DFT results

Calculations on the gas-phase reaction YCp2(OtBu) → YCp2 + OtBu with r²SCAN-D4//PBE0-D3(BJ) (remark: not checked against measurements) yield a bond-breaking enthalpy at 298 K of 469.4 kJ/mol. Calculations on monoclinic P21/c Hf₀.₇₅Zr₀.₂₅O₂ with 6.25% cation-site Ga doping and 1.56% of O sites vacant for charge compensation (zero external stress, random alloy modelled by one Hf₂₃Zr₇Ga₂O₆₃ SQS) with HSE06 (remark: not checked against measurements) yield a computed band gap Eg (counting any defect levels) of 5.5 eV. With rev-vdW-DF2 on r²SCAN+rVV10 geometries, we obtain for isolated Ta atom on defective free-standing ML GaS (one V_S, upper face) (remark: the same calculation in r2SCAN+rVV10 missed its lab check; the top is a crossing of two electronic states) a transition-state energy relative to the isolated atom, for passage through the sheet of -2.25 eV and a saddle-point energy for permeation through the sheet, relative to an adatom on the pristine sheet of 0.94 eV. With transition-state theory on r²SCAN+rVV10, we obtain for the reaction C6H6 → C6H5* + H* (by C-H scission) on Cu(111) (clean surface) (surface cell area 0.88 nm², p = 10 Pa) (remark: this method missed its lab check on sticking probabilities) an Arrhenius activation energy of the surface reaction starting from the adsorbed state at 250 °C of 1.40 eV, a log10(ν / s⁻¹) of the reaction out of the adsorbed state at 250 °C of 12.6, a log k (base 10, k in s⁻¹) for the surface reaction from the adsorbed state at 250 °C of -0.9, a lg(k_rev/s⁻¹), T = 250 °C of 6.3 and a log10 of the reactive sticking probability at 250 °C of -9.0. Calculations on adsorbed CO on a-Si₂N₂O with coverages of 1.7 nm⁻² NH₂, 3.4 nm⁻² OH and 3.4 nm⁻² NH (coverage 0.85 per nm², reacted: CH2NO (with NH2 from the surface, on Si)) with RPBE-D3//r²SCAN+rVV10 (remark: not checked against measurements; one small patch, and a learned potential made the glass; the surface is metastable, as it has a lower form; other products may be lower) yield a reactive chemisorption energy, gas-phase reference (negative = exothermic) of -0.34 eV. Calculations on the reaction MoO(OH)Br2* → MoOBr2* + OH* on Si-terminated tetragonal MoSi2(112) with optB88-vdW//rev-vdW-DF2 (remark: the same calculation in rev-vdW-DF2 missed its lab check; the surface itself rearranges) yield a reaction barrier measured from the adsorbed reactant of 0.12 eV. Calculations on [Sb(C₆H₄O₂)(OH)(H₂O)] in aqueous solution (seesaw, singlet, ligand bound by 2 phenolic O; ligand, in any protonation state: catecholate) with ωB97M-V/SMD//B3LYP-D4 with no outer waters yield a lowest Wiberg bond order from Sb to the ligand's phenolic O of 0.57, a highest Wiberg bond order from Sb to the ligand's phenolic O of 0.61, a Sb-OH bond order (Wiberg) of 0.70 and an antimony–water Wiberg bond order (WBO) of 0.18. With r²SCAN+rVV10, we obtain for antipolar orthorhombic Pbca ZrO₂ with a strontium cation fraction of 3.12% and a compensating oxygen-vacancy concentration of 1.56% of O sites (in-plane cell vectors of the polar phase's (001) plane scaled by -2% biaxial strain, own orientation of lowest energy, one special quasi-random Zr₃₁SrO₆₃ cell) an average effective coordination number of Sr of 6.3, an average first-shell bond length of Sr of 2.456 Å, an average effective coordination number of Zr of 6.7, an average first-shell bond length of Zr of 2.145 Å, an average effective coordination number of O of 3.4 and an average first-shell bond length of O of 2.145 Å. Calculations on an O vacancy with added H and F near the interface of amorphous HfO2 on amorphous InGaZn4O7 (0.2 Å into the amorphous HfO2 from interface 1) with r2SCAN (remark: one site in one model; not checked against measurements) yield a binding energy (positive if bound) relative to a free H atom and a free F atom (charge 0 before and after) of 8.84 eV. Calculations on a Zn atom (bonded to 4 O at 1.92 to 2.00 Å) in amorphous In-Ga-Zn oxide (In:Ga:Zn = 3:1:1) (defect-free, quenched sample 2) with r2SCAN (remark: such values missed their lab check; a learned potential made the glass) yield a ⁶⁷Zn C_Q of -15.4 MHz and an asymmetry parameter η of the electric field gradient tensor of 0.48. With ωB97M-V/C-PCM//B3LYP-D4 with no outer waters, we obtain for the substitution of C₂H₃N₃ for H₂O in aqueous [Co(C₂H₃N₃)(H₂O)₅]²⁺ to form [Co(C₂H₃N₃)₂(H₂O)₄]²⁺ (ligand, in any protonation state: 1,2,4-triazole) (remark: the same calculation in ωB97M-V/SMD missed its lab check) a common logarithm of the equilibrium binding constant at 25 °C of 1.9. Calculations on NiGe₂ in Cmce (r2SCAN-relaxed structure, c < b < a) with LAK yield a Sharvin conductance per unit area through the (001) plane of 0.610 ×10¹⁵ S/m², a Sharvin conductance per unit area through the (100) plane of 0.399 ×10¹⁵ S/m², a Sharvin conductance per unit area through the (010) plane of 0.614 ×10¹⁵ S/m², a Sharvin conductance per unit area through the (110) plane of 0.601 ×10¹⁵ S/m², a Sharvin conductance per unit area through the (101) plane of 0.604 ×10¹⁵ S/m² and a Sharvin conductance per unit area through the (011) plane of 0.645 ×10¹⁵ S/m². Calculations on Fe_Se in free-standing monolayer 2H-MoSe₂ with rev-vdW-DF2 (remark: not checked against measurements) yield a formation energy when neutral (from bcc Fe and solid Se) of 3.92 eV. With r²SCAN+rVV10, we obtain for a capacitor at V = 0 (film: wurtzite Ga₀.₆₇Sc₀.₃₃N (0001), both electrodes: NbN (111) with Nb termination) (single-domain film of 8 cation layers, zigzag-chain ordering of the minority cation, abrupt interfaces, rocksalt NbN coherently strained to the film) (remark: not checked against measurements; the electrode is strained by up to 6.2%) a zero-field out-of-plane polarisation of the structure at the film centre, referenced to the layered hexagonal structure of 115.2 μC/cm2, an electric flux density at the center of the film of 114.8 μC/cm2 and an out-of-plane strain εzz in the middle of the film (vs. bulk at the same in-plane lattice constants) of -0.3 %. Calculations on the gas-phase reaction MoBr4 → MoBr3 + Br with a collision-limit estimate on r²SCAN-D4//PBE0-D3(BJ) with Lindemann falloff (remark: not checked against measurements) yield a log k upper limit (base 10, k in s⁻¹) at 300 °C and 100 Pa N₂ of -11.4. Calculations on a parallel bilayer of ZrS2 on H-MoTe2 in AbA AbC stacking (sites lettered from the bottom, anions in capitals, strained to a common lattice) with LDA (remark: not checked against measurements; rough, as the gap is nearly or fully closed) yield a relative stacking energy (AbA BcA set to zero) of 94.77 meV per unit cell, a spacing of the atomic planes bounding the van der Waals gap of 3.603 Å and an electrostatic potential difference (vacuum above minus vacuum below) of -568.2 mV. Calculations on an O atom (neighbours Ga at 1.83 Å (which has 4 O), Zn at 1.91 Å (4 O), Zn at 1.97 Å (4 O); 2.53 Å from the defect) at an O vacancy (charge 0; the missing O was bonded to 2 In and 2 Zn; nearest metals In at 1.6 Å, In at 1.9 Å, Zn at 2.4 Å, Zn at 3.1 Å and Ga at 3.6 Å) in amorphous InGaZnO4 of low density (5.53 g/cm³) with r²SCAN ΔSCF (remark: not checked against measurements; a learned potential made the glass) yield an O 1s core-level shift (CLS) from the mean O binding energy in the pristine film of 0.00 eV. With r2SCAN, we obtain for an O atom (neighbours Ga at 1.82 Å (which has 4 O), In at 2.11 Å (6 O), In at 2.21 Å (4 O); 2.77 Å from the defect) at interstitial H (charge -1; as H on metal; nearest metals In at 1.7 Å, Zn at 2.8 Å, In at 3.1 Å, Ga at 3.2 Å and Ga at 3.2 Å) in amorphous phase of In-Ga-Zn-O with 3:2:1 cation stoichiometry (remark: such values missed their lab check; a learned potential made the glass; usually not the lowest form at this charge; the sign means little, as η is near 1) a ¹⁷O C_Q of -3.78 MHz and an asymmetry parameter η of the electric field gradient tensor of 0.93. Calculations on the reaction NH3(g) + C2H5* → NH2* + C2H6(g) (exchange with a surface group; the molecule's H atom bonds to the surface group's C atom, and the rest of the molecule stays on the surface) at a surface Ga atom on otherwise clean GaN(11-20) (a neighbouring N bears H, 1.14 nm² cell) with rev-vdW-DF2//r²SCAN+rVV10 (remark: not checked against measurements) yield a binding energy before reaction (negative if bound) of -1.31 eV, an energy change on going from the separated reactants to the separated products of -0.51 eV, an energy of the adsorbed products relative to the separated reactants, before desorption of -0.80 eV and an energy required to desorb the gaseous product of 0.29 eV. Calculations on an O atom (neighbours Zn at 1.93 Å (which has 4 O), In at 2.04 Å (5 O), In at 2.20 Å (6 O)) in amorphous In-Ga-Zn oxide (In:Ga:Zn = 1:2:1) (defect-free, quenched sample 1, 1 eV broadening, energy scale calibrated to ZnO's measured peak) with r²SCAN with a full core hole (remark: not checked against measurements; a learned potential made the glass) yield a σ_peak (O K-edge absorption, 1st of 3 peaks) of 1.03 Mb, a X-ray absorption cross-section σ at the 2nd of 3 O K-edge peaks of 0.56 Mb and an O K-edge XANES peak cross-section (peak 3 of 3) of 0.54 Mb. With r²SCAN on r²SCAN+rVV10 geometries, we obtain for an N atom (in C8H24N4Ta; bonded to 2 C and Ta; one of 3 alike) of reacted Ta(NMe2)5 (split into C8H24N4Ta (on Co and Si) and C2H6N (on Si)) on clean CoSi₂(111) surface with Si–Co–Si trilayer termination (adsorbed at an areal density of 0.91/nm²) (remark: other products may be lower) an initial-state Bader charge of N (no core hole) of -1.25 e, a Bader charge on core-ionised N, counting the hole's positive charge of -1.18 e, a Bader electrons gained by the adsorbate upon core-hole creation (overestimates the charge transfer) of 0.73 and a range (max − min) of N 1s shifts over like atoms in the initial-state approximation of 0.55 eV. With r²SCAN+rVV10, we obtain for the removal of one surface atom as MoF4(g) on molybdenum (110) surface, bare before adsorption, with 21.5 × 10¹⁴ F atoms/cm² adsorbed (in-plane supercell area: 0.84 nm2) (remark: not checked against measurements; a rebuilt layer, which a real surface needn't reach; an upper bound) a lowest-energy removal cost among the sites examined, any ligands taken off the surface of 1.86 eV. With r2SCAN, we obtain for hafnium-site tantalum (Ta_Hf) in ferroelectric orthorhombic HfO₂ a QTAIM charge of the Ta atom with the defect in the +1 charge state of 3.05 e, a QTAIM charge of the Ta atom with the defect in the 0 charge state of 2.65 e, a QTAIM charge of the Ta atom with the defect in the -1 charge state of 2.23 e, a QTAIM charge of the Ta atom with the defect in the -3 charge state of 1.59 e and a QTAIM charge of the Ta atom with the defect in the -5 charge state of 1.11 e. Calculations on an isolated slab with 8 metal-atom layers built from bulk P21/c Hf₀.₅Zr₀.₅O₂ in the (011) orientation (hafnium planes alternating with zirconium planes, each surface carrying 3 NH in place of 3 O per 38 Å² cell) with r²SCAN+rVV10 (remark: not checked against measurements) yield a mean bond length of N bound to 4 cations (inside the film) of 2.12 Å and a mean Bader charge of N bound to 4 cations (inside the film) of -1.64 e. Calculations on a pair made of a silicon vacancy and silicon-site boron (V_Si–B_Si) in zincblende Si₀.₅Ge₀.₅ (an ordered alloy, charge 0, spin 1/2, about Cs symmetry, nucleus: Ge with 3 Si at 2.41 to 2.46 Å, 3.7 Å from the atom with the most spin, mean of 2 alike) with r²SCAN on HSE06 geometries yield a N↑ − N↓ in the atom's Voronoi cell of 0.062 electrons. With B2GP-PLYP-D3(BJ)//ωB97X-D3(BJ), we obtain for dissociative electron ionisation of an isolated InO(OH) molecule giving neutral In(OH), O⁺ and 2 outgoing electrons (remark: not checked against measurements) a minimum energy thermochemically required for the reaction at 0 K of 15.99 eV. Calculations on an O atom (bonded to 3 Al at 1.79 to 1.82 Å; 4.4 Å from the defect's centre; 0.8 Å into the amorphous Al2O3 from the interface) at an O vacancy (charge 0; 5.1 Å into the amorphous Al2O3 from the interface) in a stack of a-Al₂O₃-coated a-InGaZnO₄ with HSE06 (remark: one small model of the interface) yield a ground-state intrinsic atomic orbital (IAO) charge on the oxygen atom of -0.90 e. Calculations on a Ga atom (bonded to 4 O; 2.35 Å from the defect) at interstitial H (charge -1; as a hydroxyl; nearest metals Ga at 2.4 Å, In at 2.6 Å, In at 2.7 Å, Zn at 3.3 Å and In at 3.6 Å) in amorphous phase of In-Ga-Zn-O with 3:1:2 cation stoichiometry with r2SCAN (remark: such values missed their lab check; a learned potential made the glass; it may ionize in a larger cell; metals trap two of the electrons, and in HSE06 such forms are almost never as stable as charge +1) yield a ⁷¹Ga quadrupole coupling constant (C_Q) of -18.3 MHz and an asymmetry parameter η of the electric field gradient tensor of 0.69. Calculations on oxygen-site nitrogen (N_O) in rocksalt MgO with r2SCAN yield a QTAIM charge of the N atom with the defect in the +2 charge state of -1.03 e, a QTAIM charge of the N atom with the defect in the +1 charge state of -1.24 e, a QTAIM charge of the N atom with the defect in the 0 charge state of -1.79 e and a QTAIM charge of the N atom with the defect in the -1 charge state of -2.44 e. With HSE06-D3(BJ) on r²SCAN+rVV10 geometries, we obtain for a 3-monolayer-thick MoS₂ film stacked as AbA BaB AbA (sites labeled bottom to top, uppercase for anions and lowercase for cations) (remark: not checked against measurements) an electrostatic potential difference (vacuum above minus vacuum below) of 0.0 mV and an out-of-plane 2D polarization (positive upward) of 0.000 pC/m. With HSE06 + transition-state theory with r²SCAN prefactors, we obtain for H interstitial in an amorphous In-Ga mixed oxide (In:Ga = 1:5 by moles of metal) (180-atom cell, configuration 6) (remark: a learned potential made the glass; the activation energy is too high, to judge by measurements) a log10(D [cm²/s]) (q = +1, T = 100 °C) of -22.1, a log10(D [cm²/s]) (q = +1, T = 200 °C) of -17.8, a log10(D [cm²/s]) (q = +1, T = 300 °C) of -14.9 and a log10(D [cm²/s]) (q = +1, T = 400 °C) of -12.9. With LAK ΔSCF on r²SCAN geometries, we obtain for a Hf atom (bonded to 6 O at 1.97 to 2.33 Å and 1 N at 2.54 Å; 2.5 Å into the amorphous HfO2 from the electrode's outer plane) in a stack of TiN(001)/a-HfO₂/TiN(001) stack with 5.2 extra O atoms per nm² (remark: atoms' shifts narrowly missed their lab check; one small model of the interface; the stack has a lower, rebuilt form; the shift's zero is unsure by a few tenths of an eV; the frozen core made Hf's shifts 21% too large in test molecules) a Hf 4f BE shift (reference: mean peak position in amorphous HfO₂, 3–5.5 Å from the metal) of -0.38 eV.